Simulation summary

At the r²SCAN with HSE06 band edges level, a vacancy on the Se sublattice in orthorhombic HgBeSe2 (Pna2_1) (site 4a at 0.11 0.15 0.6) shows a (2+/0) transition level above the valence band of 0.73 eV, a (2+/0) transition level below the conduction band of 1.19 eV, a (0/2−) transition level above the valence band of 1.65 eV and a (0/2−) transition level below the conduction band of 0.27 eV.
At the r²SCAN with HSE06 band edges level, O on the P site in monoclinic Sr3Ga2P4 (C2/c) (site 8f at 0.16 0.08 0.58) shows a number of unpaired electrons (q = +1) of 0.00, a number of unpaired electrons (q = 0) of 1 and a number of unpaired electrons (q = -1) of 0.00.
At the DFT-r2SCAN level, the orthorhombic InAl2N3(100) surface (Cmc2_1) (outermost layer Al, subsurface N, from the bulk band edges) shows a valence band maximum below the vacuum level of 5.97 eV.
At the r²SCAN with HSE06 band edges level, Ta on the Hf site in orthorhombic Ba3HfF10 (Cmcm) shows a ZPL for capture of a valence-band hole (initial charge state 0) of 5.98 eV, a relaxation energy for hole capture in charge state 0 of 1.40 eV, a mean phonon energy ħω for hole capture at q = 0 of 56 meV, a Huang–Rhys factor (lower bound) for hole capture in the 0 charge state of 25.2, a classical barrier ΔE_b for non-radiative hole capture in the 0 charge state of 3.74 eV and a PL band maximum ħω_max for radiative capture of a VBM hole in charge state 0 of 4.58 eV.
According to DFT-HSE06, the rhombohedral ZnAlAsS(11-20) surface (R3m) (outermost layer ZnAlAsS, subsurface ZnAlAsS, from the bulk band edges) has an EA of 3.58 eV.
At the r²SCAN+rVV10 with HSE06 band edges level, S vacancy in Rb2SrThS4 (P2/m) (site 2m at 0.26 0 0.7, in the growth that favours it most) (remark: further charges may be stable) shows a formation energy (charge +2, Fermi level at VBM) of -3.57 eV, a formation energy (charge +1, Fermi level at VBM) of -1.72 eV and a formation energy (charge 0, Fermi level at VBM) of 1.39 eV.
At the r²SCAN with HSE06 band edges level, antisite Si on the Mg sublattice in chalcopyrite magnesium silicon arsenide (in the growth that favours it most) shows a ΔH_f (E_F = E_VBM + E_g/2) of 1.58 eV.
According to DFT-r2SCAN, the hexagonal ZrIrSn(11-21) surface (P-62m) (outermost layer 2 Ir, subsurface 2 Zr) has an electron work function of 4.16 eV.
At the DFT-r2SCAN level, the 6H-SrIrO3(001) surface (C2/c) (outermost layer half a layer of Ir, subsurface O) shows a surface energy of 1.30 J m⁻².
According to DD-RSH-CAM, an O self-interstitial in orthorhombic-I hafnia (Pbca) (remark: further charges may be stable) has a (2+/0) transition level above the valence band of 1.68 eV, a (2+/0) transition level below the conduction band of 5.32 eV, a (0/2−) transition level above the valence band of 3.30 eV and a (0/2−) transition level below the conduction band of 3.70 eV.
At the DFT-r2SCAN level, the pseudobrookite-type Ga2TiO5(001) surface (outermost layer Ga, subsurface O) shows a direction-averaged surface stress (tensile positive) of 0.3 N/m.
At the r²SCAN with HSE06 band edges level, interstitial Zr in Hf7ZrO16 (P1) (remark: further charges may be stable) shows a (4+/3+) transition level above the valence band of 3.63 eV, a (4+/3+) transition level below the conduction band of 2.27 eV, a (3+/+) transition level above the valence band of 3.73 eV, a (3+/+) transition level below the conduction band of 2.17 eV, a (+/0) donor level above the valence band of 4.12 eV and a (+/0) donor level below the conduction band of 1.79 eV.
At the DFT-r2SCAN level, Ge on the Si site neighboring the H interstitial in β-silicon nitride (P6_3/m) (remark: some electrons of Ge_Si–H_i(-3) may be the host's own) shows a binding energy of the complex for Ge_Si[2−] + H_i[−] ⇌ (Ge_Si–H_i)[3−] (positive means attraction) of -0.79 eV.
At the DFT-r2SCAN level, the manganese nickel nitride antiperovskite(100) surface (outermost layer Mn2N, subsurface MnNi) shows an electron work function of 3.80 eV.
According to r²SCAN+rVV10 with HSE06 band edges, P on the S site in rhombohedral YAuS2 (R-3m) (in the growth that favours it most) has a ΔH_f (E_F = E_VBM + E_g/2) of 2.96 eV.
According to r²SCAN+rVV10, the (001) surface of InAlSb2 (I-42d) (ending in half a plane of Sb over InAl) has a calculated E_g(surface) of 1.09 eV.